First-principles data

TASK gives O-site C with added H close to the a-SiO2/a-InGaZnO4 interface (distance from interface 1 into the amorphous InGaZnO4: 4.0 Å) (remark: one site in one model; a metastable level in HSE06; the glass itself may hold the carrier; the passivant doesn't stay bonded at the defect; includes a wider rearrangement of the stack; an unsure charge correction; its depth differs with its charge; the same calculation in HSE06 missed its lab check) a defect level (+6/+5) above EV of a-InGaZnO4 of 0.11 eV.

r2SCAN on r2SCAN+rVV10 geometries gives a surface Ge atom (bonded to H, Si and Ge, and to Ru of the adsorbate; 1.4 Å below the adsorbate-free surface's top heavy atom) beside reacted RuO4 (split into O2Ru (on Ge and Si), O (on Si) and O (on Ge and Si)) on (100) surface of Si0.5Ge0.5 with each dimer capped by OH at silicon and H at germanium, the groups alternating sides along the row (adsorbed at a surface density of 0.82 × 10¹⁴ per cm²) (remark: one random arrangement of the alloy; other products may be lower) a ground-state Bader charge of Ge of 0.25 e and a Bader atomic charge q(Ge) in the core-hole final state, hole charge counted of -0.12 e.

CCSD(T)//ωB97X-D3(BJ) gives the gas-phase formation of RuHCl3 and SiHCl3 from RuCl4 and SiH2Cl2 via ligand exchange (remark: not checked against measurements; a ground state's spin is unsure; its basis overbinds saddles with such heavy atoms, so the barrier is probably too low) a H(TS) − H(separated reactants) at 298 K on the singlet (S = 0) surface of 54.9 kJ mol⁻¹.

r2SCAN molecular dynamics gives the recoil ejection of O from the surface of rearranged form of fluorinated wurtzite ZnO(10-10), with F (O atom 1.75 Å below the topmost atom, with 4 O-Zn bonds to the surface, 7.915 eV recoil along the outward surface normal, 1.34 nm² cell, 0 K, single trajectory) an O kinetic energy perpendicular to the surface at 5.63 fs of 6.91 eV, an O kinetic energy perpendicular to the surface at 11.93 fs of 4.95 eV, an O kinetic energy perpendicular to the surface at 18.26 fs of 3.12 eV, an O kinetic energy perpendicular to the surface at 27.92 fs of 2.02 eV, an O kinetic energy perpendicular to the surface at 40.06 fs of 1.17 eV and an O kinetic energy perpendicular to the surface at 55.95 fs of 0.67 eV.

r2SCAN+rVV10 gives the band of the bend of OH bonded to Si (mixed with the Si-O stretch of OH bonded to Si; 2 modes per cell) at the reacting site after the step O-H* + Si(nPr)Cl3 → O-SiCl3* + C3H8 on low-cristobalite SiO2(101) (single-silanol coverage: 4.9 nm⁻²) (in-plane cell area of 1.6 nm²) (remark: such values missed their lab check in r2SCAN+rVV10; the product may have lower forms) an intensity-weighted ⟨ν̃_harm⟩ of 868 cm-1.

HSE06 on r2SCAN geometries gives substitutional C on the Si site at the C core of the vacancy Frank partial in SiC in P63mc (4H polytype, b = 1/4[0001], line direction ⟨11-20⟩, fault plane (0001), lowest-energy core found, one defect every 12.3 Å along the line) (remark: the same calculation in r2SCAN missed its lab check in Si) a dislocation binding energy of the defect with charge 0, positive if attractive of 2.03 eV.

r²SCAN predicts that dissolved Na in Ni2Si in Pnma (rich limits set by the pure elements or spontaneous vacancies, ignoring other compounds) (remark: this method missed its lab check) has an activation energy for Ni-vacancy-mediated diffusion at equilibrium under Ni-rich conditions, referenced to the most stable site of 3.55 eV and an equilibrium Ea for Ni-vacancy-assisted diffusion from the ground-state site, Si-rich of 1.59 eV.

RPBE gives ScAl3 in Pm-3m (L1_2, 2 GPa constant triaxial tension, shear in the [11-2] direction on the (111) plane, other stress components relaxed, stress and strain referenced to the state under hydrostatic tension) a shear component of the Cauchy stress at an imposed shear strain of 17.5% of 5.23 GPa, a shear component of the Cauchy stress at an imposed shear strain of 21% of 5.41 GPa, a shear component of the Cauchy stress at an imposed shear strain of 22.8% of 5.34 GPa and a shear component of the Cauchy stress at an imposed shear strain of 24.5% of 5.04 GPa.

r²SCAN gives the Mg–Hf complex (Mg_Al–Hf_Al) in θ-Al2O3 in C2/m (ground-state configuration in each charge state) (remark: not checked against measurements) an Ω_rel at q = 0 of 15.6 Å^3, a formation energy sensitivity to equibiaxial tensile strain in the (001) plane for the defect with charge 0, ∂E_form/∂ε of -303 meV/% and a strain coefficient of the formation energy for uniaxial stress along [100], tension positive, charge state q = 0 of -75 meV/%.

HSE predicts that Mn on Ga's site next to S on N's site in wurtzite GaN in P63mc (charge +1, spin 2, about Cs symmetry, nucleus: Ga with 4 N at 1.94 to 1.96 Å, 3.29 Å from the atom with the most spin, mean of 2 alike) (remark: the isotropic part lacks core polarization) has an A_iso(⁶⁹Ga) of 17.5 MHz and an axial hyperfine coupling constant b of ⁶⁹Ga (with A∥ = a + 2b) of 0.98 MHz.

r2SCAN+rVV10//rev-vdW-DF2 gives H2/RuAl(100) (Al-terminated, Al precoverage 14.9 nm⁻²) (in-plane cell area 1.07 nm²) (remark: the same calculation in rev-vdW-DF2 missed its lab check on clean surfaces; the layer is metastable) an Ead (negative = bound) of -0.06 eV and a change in adsorption energy relative to the clean surface (positive = weaker binding) of -0.02 eV.

r²SCAN gives an O vacancy with added NH near the interface of SiO2 on relaxed Si0.25Ge0.75(001) (distance from interface 1 into the amorphous SiO2: 0.0 Å) (remark: one site in one model; not checked against measurements) a passivation reaction energy (negative if exothermic) exchanging atoms with N2 molecules and H2 molecules at a Fermi level at mid-gap of Si0.25Ge0.75 of -1.82 eV and a passivation reaction energy (negative if exothermic) from NH3, releasing H2 (Fermi level at mid-gap of Si0.25Ge0.75) of -0.83 eV.